At the rev-vdW-DF2 level, CoCp(CO)2 adsorbed on bare Ir(111) (molecular adsorption, coverage 0.98 nm⁻²) (remark: partly dissociated, with a bond stretched by over 18%; at best metastable, as a reacted form is lower in r2SCAN+rVV10) shows a closest bonding distance of adsorbate C to surface Ir of 1.93 Å.